DFT results

## interstitial H in amorphous InGaZnO4 (cooled at 3 K/ps), 168-atom sample no. 7
r²SCAN + transition-state theory results
remark: a learned potential made the glass; the activation energy is too high, to judge by measurements
log10 of the defect's diffusivity in cm²/s (charge +1, at 100 °C): -14.7
log10 of the defect's diffusivity in cm²/s (charge +1, at 200 °C): -11.8
log10 of the defect's diffusivity in cm²/s (charge +1, at 300 °C): -9.9
log10 of the defect's diffusivity in cm²/s (charge +1, at 400 °C): -8.6